Simulation summary

At the r2SCAN + T-matrix and Boltzmann transport level, the point defect Au_Ge in Ge (charge -1, no free-carrier scattering) (remark: this method missed its lab check on dopants that give free carriers; rough, as it's largely extrapolated to long waves; rough, as its electronic state depends on the k-points; sensitive to a small gap between the defect's levels) shows a lattice thermal conductivity at 300 K (1e21 defects/cm³) of 6.28 W/(m K).